{"formula": "In3Ga2As5", "sg": "R3m", "case": "-0.8% biaxial strain in the (11-20) plane", "xc": "DFT (r2SCAN)", "strain energy Es [meV/atom]": 1.407, "average in-plane stress (tensile positive) [GPa]": -1.038}
{"formula": "ZrFe6Ge6", "sg": "P6/mmm", "xc": "TPSS", "net spin moment [μ_B/atom]": 0.9}